Computed values

compound & case & functional & remark & result \\
\hline
reduced-density amorphous InGaZnO4 (ρ = 5.53 g cm⁻³) & Ga atom (bonded to 4 O; to 5 O without the defect; 2.07 Å from the defect) at an O vacancy holding one H (charge +1; as H on metal; the missing O was bonded to 3 Ga and 1 Zn; nearest metals Ga at 2.1 Å, Zn at 2.2 Å, Ga at 2.4 Å, Ga at 2.5 Å and Ga at 3.1 Å) & LAK on r²SCAN geometries & such values missed their lab check; a learned potential made the glass; the structure isn't a minimum in HSE06 & quadrupole interaction constant C_Q of the ⁷¹Ga nucleus -11.6 MHz \\
product adduct in the gas-phase ligand-exchange reaction of AlH(CH3)2 with Al(C2H5)3 to give Al(C2H5)(CH3)2 and AlH(C2H5)2 & singlet state & PW6B95-D3(BJ)//ωB97X-D3(BJ) & not checked against measurements & relative enthalpy ΔH at 298 K (isolated reactants taken as zero) -125.8 kJ mol⁻¹ \\
β-Si3N4(0001) surface terminated with 6.0 OH nm⁻² and 6.0 NH nm⁻² & reaction N-H* + Ru(dmpd)2 → N-Ru(dmpd)* + Hdmpd (Ru(dmpd)2 = bis(2,4-dimethylpentadienyl)ruthenium), in-plane cell area 1.50 nm² & optB88-vdW//r²SCAN+rVV10 & r2SCAN+rVV10 missed its lab check on barriers; a higher saddle may lie on the way; the slab has a lower form & E_a from the adsorbed state 2.13 eV; transition-state energy relative to the separated reactants 1.10 eV \\
clean Si(001)-2×1, with one Sb atom in the nearest like top site that isn't bonded to the site & reaction Si2H6(g) → Si2H5* + H* (dissociative adsorption) at the two atoms of one dimer (bare Si and bare Si), 2.36 nm² cell & transition-state theory on rev-vdW-DF2//r²SCAN+rVV10 & r2SCAN+rVV10 missed its lab check on barriers & log10 k (s⁻¹) for barrier crossing from the adsorbed state, 800 °C 10.5; log10 k (s⁻¹) for barrier crossing from the adsorbed state, 1000 °C 10.6 \\